- Hf<sub>3</sub>CuZn<sub>8</sub> (No. 8), N<sub>i</sub><sup>0</sup> defect, 36-atom host supercell, chemical potentials taken from the elemental phases: SOGGA (remark: doubtful: it includes the strain energy of another functional's geometry) E<sub>f</sub> -1.18 eV
- Ti3MoAl2 (Cmmm): optPBE-vdW N(E) within ~0.4 eV of E<sub>F</sub> 0.652 states/eV per atom
- CaLaRh<sub>4</sub>In<sub>2</sub>(11-20) surface (No. 187), slab thickness = 4.5 Å: HSE06 E<sub>vac</sub> − E<sub>F</sub> 3.35 eV
- NbCoAl<sub>5</sub> (No. 123): PBEsol+DMFT maximum PM-phase persistent d-shell moment 0.132 μB, largest instantaneous d-shell magnetic moment 1.728 μB, mass enhancement m*/m 1.105
- Pb2HgF6 (Immm), (100) surface, 8.2 Å film: HISS+SOC calculated bandgap 5.01 eV
- BaPt<sub>4</sub>Si<sub>4</sub>(100) surface (No. 87), slab thickness = 8.4 Å: optPBE-vdW E<sub>vac</sub> − E<sub>F</sub> 4.36 eV
- LiCeCu2P2 (P-3m1), (11-20) surface, 4.0 Å film: PBEsol ⟨d<sub>NN</sub>⟩ 2.414 Å, film thickness t from the outermost nuclear positions 3.053 Å, minimum interatomic distance 2.282 Å
- NbSn<sub>2</sub>Se<sub>5</sub>S (No. 8): r2SCAN+D3(BJ) mean separation ⟨d⟩ between sulfur and its 3 closest neighbors 2.549 Å, mean separation ⟨d⟩ between selenium and its 3 closest neighbors 2.689 Å